Simulation summary

HSE03 run on Hf3Cu4Si2 (space group P-62m) finished: density of states within about 0.2 eV of the Fermi energy = 0.278 states/eV per atom
PBEsol run on ZnCr2SnO6 (space group R3) finished: theoretical width of the largest electronic gap close to EF = 1.032 eV, theoretical HOMO-LUMO energy gap ΔEHL = 1.032 eV
HISS run on Co3CuAl2 (space group P4mm), neutral Cu vacancy, 24-atom cell finished: maximum spin magnetic moment on a single atom = 1.957 μ_B
HSE06 run on MnTa2F12, neutral vacant F site (site 6 of 6) in a sheet, 30-atom supercell, referenced to the pure elements (remark: doubtful: it includes the strain energy of another functional's geometry) finished: defect formation energy = 5.37 eV
PBEsol run on orthorhombic BiMnO3, (100)-oriented surface, d_slab = 5.6 Å finished: surface energy = 0.65 J m⁻²
PET-MAD-S 1.6 (machine-learned potential) run on ordered Zr0.25Ti1.75C (space group Pm), neutral vacant C site (site 1 of 3), 36-atom supercell, referenced to the pure elements finished: defect formation energy = 2.95 eV
LDA run on Al6PAs5 (space group Cm) finished: theoretical width of the largest electronic gap close to EF = 1.346 eV, theoretical HOMO-LUMO energy gap ΔEHL = 1.346 eV
PBEsol run on Mn2CoPtNi2Al2 (space group P-4m2), neutral Al on the Pt site, 32-atom supercell, referenced to the pure elements finished: defect formation energy = 1.18 eV
optPBE-vdW run on La6IrTe2 (space group P31m), Te-site Cl, 1 in every 6 substituted finished: density of states within about 0.4 eV of the Fermi energy = 1.084 states/eV per atom
PBEsol+DMFT run on Ba2MnO3 (space group C2/c) (remark: not the ground state) finished: largest lasting magnetic moment of any d shell in the paramagnetic regime = 4.763 μ_B, maximum equal-time d-shell moment = 4.788 μ_B
LDA run on Co3AuSn2 (space group P-3m1) finished: density of states within about 0.2 eV of the Fermi energy = 0.927 states/eV per atom, spin polarization near the Fermi level = -14.31 %, maximum spin magnetic moment on a single atom = 0.535 μ_B
PBEsol run on Tl2ZnF4 (space group I4/mmm) finished: C44 = -1.17 GPa